First-principles data

Task: estimate the r2SCAN+D3(BJ) result for C7H5N3O6 (P-1) (remark: doubtful: the cell isn't fully relaxed).
Answer: CBM effective mass 3.90 mₑ

Q: What does TM give for Tl2SeCl4Br2 (I4/mmm) (+3% biaxial strain in the (001) plane, other dimensions held)?
A: The CBM effective mass is 0.59 mₑ.

Q: What does DFT-LDA give for Cd3 Mg1 S2 Se1 Te1 (Pm)?
A: The CBM effective mass is 0.11 mₑ.

Q: What does LDA+U give for Cd2HfZrN4 (P2/m) (remark: doubtful)?
A: The CBM effective mass is 0.81 mₑ.

Task: estimate the r2SCAN meta-GGA result for Cr2 Ga1 Na1 O8 (C2/m) ((100) biaxial strain, ε_∥ = +3.6%, ε_⊥ = 0).
Answer: CBM effective mass 2.50 mₑ

Q: What does r2SCAN meta-GGA give for Sb7O5F11 (C2) (at 5 GPa)?
A: The CBM effective mass is 1.18 mₑ.

Task: estimate the r2SCAN+D3(BJ) result for Zr2PdS6 (P-1) (remark: doubtful).
Answer: CBM effective mass 0.44 mₑ

Task: estimate the r2SCAN meta-GGA result for Cd2 Hg1 S2 Te1 (I-4m2).
Answer: CBM effective mass 0.07 mₑ

Q: What does r2SCAN meta-GGA give for Al1 P1 (F-43m) (cell parameters taken from AlAs)?
A: The CBM effective mass is 0.34 mₑ.

Task: estimate the r2SCAN+D3(BJ) result for C14H24Si2 (C2/m) (remark: doubtful: two programs disagree under rVV10).
Answer: CBM effective mass 2.67 mₑ

Q: What does vdW-DF-C09 give for Ca1 Co1 H6 Na1 (F-43m)?
A: The CBM effective mass is 0.66 mₑ.

Q: What does r2SCAN+rVV10 give for Ag4Cl2IBr (I-4)?
A: The CBM effective mass is 0.26 mₑ.

Q: What does vdW-DF give for perovskite YCrO3 (remark: not the ground state; doubtful: the result may have an error that comes from the set-up or the analysis)?
A: The CBM effective mass is 1.95 mₑ.

Q: What does AK13 give for Al2 As5 Ga2 In3 Sb2 (Cm)?
A: The CBM effective mass is 0.08 mₑ.

Task: estimate the HSEsol result for C10H14N4NiO10 (P-1) (at 2 GPa) (remark: doubtful).
Answer: CBM effective mass 6.02 mₑ

Task: estimate the sX-LDA result for Ga2Se2S (Cm) (on the lattice of Sb2Se2S) (remark: doubtful: a control may not isolate what it is meant to, or may not be quite as described).
Answer: CBM effective mass 0.11 mₑ

Q: What does vdW-DF give for KCdGeO3F (P-6m2) (on the lattice of KSrGeO3F)?
A: The CBM effective mass is 0.29 mₑ.

Q: What does GGA-PBEsol give for Na2ZnGeTe4 (I-4) (remark: doubtful: it relaxed to a cell whose proportions differ from the given one's by over 8%)?
A: The CBM effective mass is 1.20 mₑ.

Task: estimate the DFT-LDA result for Na2MnF4 (Fmmm).
Answer: CBM effective mass 0.56 mₑ

Q: What does GGA-PBEsol give for Al3 Ga1 O8 Zn2 (Cm) (cell parameters taken from Zn2InAl3O8)?
A: The CBM effective mass is 0.28 mₑ.

Task: estimate the HSE06 hybrid DFT result for Cl2 O1 Zn2 (Fddd) (+1.5% uniaxial deformation along [001]).
Answer: CBM effective mass 0.32 mₑ

Task: estimate the r2SCAN meta-GGA result for Br1 C1 I1 N1 P1 Sr2 (Pm).
Answer: CBM effective mass 1.42 mₑ

Q: What does HSE06 hybrid DFT give for Al6N5As (R3)?
A: The CBM effective mass is 0.26 mₑ.

Task: estimate the GGA-PBEsol result for Al6 In1 P7 (R3m) (uniaxial [11-20] strain of +2%, laterally clamped).
Answer: CBM effective mass 0.35 mₑ